First-principles data

Pr₃Au₅In in Pmn2₁, slab: large
functional: RPBE
remark: +1.42 eV and +1.97 eV on other faces
adsorption energy of H less that of O by RPBE: 1.55 eV